Simulation summary

Al7YN8 (Cm), neutral yttrium vacancy (VY), in the yttrium-rich limit | r²SCAN | unrelaxed formation energy: 8.22 eV | change of net moment: 3 μB
AlLi3N2 (Ia-3), nitrogen on the aluminum site (NAl), Δμ at the growth limit of lowest defect ΔH_f | r²SCAN with HSE06 band edges | formation energy with Fermi level at valence band top (charge -4): 17.98 eV
gamma-SnCu3 (Fm-3m), neutral copper vacancy (VCu), Wyckoff 8c, x = 0.25, y = 0.25, z = 0.25, copper-rich | r²SCAN (remark: Another defect let the crystal relax to a form that is 14 meV per atom lower, so the crystal is unstable at 0 K, and these numbers are for the undistorted form) | unrelaxed formation energy: -0.01 eV | change of net moment: 0.0 μB
ZnMgSe2 (I-42d), lithium substitutional on zinc (LiZn), Δμ at the growth limit of lowest defect ΔH_f | r²SCAN+rVV10 with HSE06 band edges (remark: further charges may be stable) | formation energy with Fermi level at valence band top (charge +1): 1.42 eV | formation energy with Fermi level at valence band top (charge 0): 1.03 eV | formation energy with Fermi level at valence band top (charge -1): 1.64 eV